Calculated properties

Crystal	Space group	System	Method	Energy relative to the R3m phase [meV per atom]
2H-SiC	P63mc	started as wurtzite	vdW-DF-C09	5.51